Relaxed structures from a DFT study of gaseous PH2(NiPr2); name: (diisopropylamino)phosphine

They can include metastable forms and fragments. An ion may have rearranged or come apart. Learned potentials proposed many of the starting structures.

The neutral form of PH2(NiPr2) (6 C, 16 H, 1 N and 1 P atoms, singlet), relaxed in ωB97X-D3(BJ):
24
pbc="F F F"
P 0.906 1.928 1.003
H 0.97 2.765 -0.149
H 2.29 1.599 0.919
C 0.32 0.702 -2.062
C 0.53 -0.162 -0.817
C 1.95 -0.727 -0.754
N 0.155 0.54 0.419
C -0.97 0.001 1.196
C -2.288 0.05 0.417
C -0.677 -1.401 1.739
H -0.71 1.088 -2.101
H 0.507 0.115 -2.976
H 1.008 1.562 -2.072
H -0.156 -1.019 -0.898
H 2.079 -1.358 0.139
H 2.162 -1.337 -1.647
H 2.699 0.079 -0.715
H -1.074 0.674 2.062
H -2.5 1.077 0.082
H -2.26 -0.602 -0.472
H -3.125 -0.289 1.048
H -1.503 -1.75 2.379
H 0.247 -1.398 2.337
H -0.557 -2.136 0.926

The cation of PH2(NiPr2) (6 C, 16 H, 1 N and 1 P atoms, charge +1, doublet), relaxed in ωB97X-D3(BJ):
24
pbc="F F F"
P 1.246 1.627 1.027
H 0.324 2.596 1.475
H 1.813 2.242 -0.107
C 0.38 0.582 -2.109
C 0.593 -0.276 -0.859
C 2.018 -0.815 -0.733
N 0.213 0.498 0.35
C -0.955 0.063 1.159
C -2.23 0.163 0.321
C -0.714 -1.329 1.746
H -0.646 0.973 -2.159
H 0.554 -0.039 -2.999
H 1.084 1.427 -2.147
H -0.103 -1.124 -0.888
H 2.142 -1.414 0.18
H 2.235 -1.458 -1.599
H 2.766 -0.005 -0.735
H -1.025 0.784 1.989
H -2.371 1.178 -0.079
H -2.23 -0.554 -0.514
H -3.09 -0.075 0.963
H -1.55 -1.579 2.415
H 0.215 -1.359 2.335
H -0.669 -2.104 0.967

The neutral form of PH(NiPr2) (6 C, 15 H, 1 N and 1 P atoms, doublet), relaxed in ωB97X-D3(BJ):
23
pbc="F F F"
P -1.106 1.25 -1.821
H -2.396 0.998 -1.282
C -1.676 -1.455 0.099
C -0.794 -0.277 0.521
C -1.52 0.68 1.47
N -0.23 0.427 -0.638
C 1.23 0.426 -0.802
C 1.933 1.151 0.348
C 1.777 -0.986 -1.026
H -2.565 -1.107 -0.449
H -1.119 -2.141 -0.556
H -2.018 -2.015 0.984
H 0.064 -0.693 1.072
H -0.853 1.498 1.781
H -1.861 0.145 2.37
H -2.401 1.126 0.984
H 1.42 1.004 -1.722
H 1.795 0.624 1.307
H 3.016 1.213 0.158
H 1.539 2.173 0.456
H 1.275 -1.462 -1.882
H 2.858 -0.951 -1.233
H 1.631 -1.625 -0.14

The cation of PH(NiPr2) (6 C, 15 H, 1 N and 1 P atoms, charge +1, singlet), relaxed in ωB97X-D3(BJ):
23
pbc="F F F"
P -0.292 -0.732 -2.268
H -1.708 -0.767 -2.143
C -1.731 -1.219 0.67
C -0.959 0.045 0.303
C -1.85 1.219 -0.093
N 0.037 -0.246 -0.787
C 1.493 -0.065 -0.449
C 1.779 1.397 -0.121
C 1.904 -1.043 0.647
H -2.393 -1.546 -0.146
H -1.051 -2.043 0.932
H -2.364 -1.009 1.544
H -0.347 0.344 1.162
H -1.253 2.102 -0.365
H -2.488 1.488 0.761
H -2.514 0.963 -0.934
H 2.031 -0.328 -1.375
H 1.289 1.72 0.81
H 2.863 1.52 0.019
H 1.465 2.061 -0.94
H 1.679 -2.082 0.364
H 2.991 -0.961 0.799
H 1.42 -0.82 1.609

The anion of PH(NiPr2) (6 C, 15 H, 1 N and 1 P atoms, charge -1, singlet), relaxed in ωB97X-D3(BJ):
23
pbc="F F F"
P -1.214 2.175 -0.309
H -1.735 1.675 -1.568
C -0.517 -1.033 2.021
C -1.168 -0.373 0.795
C -1.573 -1.428 -0.249
N -0.373 0.725 0.258
C 0.928 0.359 -0.304
C 0.958 0.283 -1.839
C 2.011 1.32 0.2
H 0.415 -1.565 1.764
H -0.273 -0.265 2.773
H -1.2 -1.771 2.48
H -2.095 0.112 1.138
H -2.049 -0.93 -1.108
H -2.29 -2.155 0.175
H -0.698 -1.995 -0.613
H 1.185 -0.649 0.073
H 0.726 1.275 -2.257
H 1.952 -0.042 -2.198
H 0.203 -0.423 -2.219
H 2.075 1.279 1.3
H 3.003 1.081 -0.226
H 1.73 2.347 -0.087
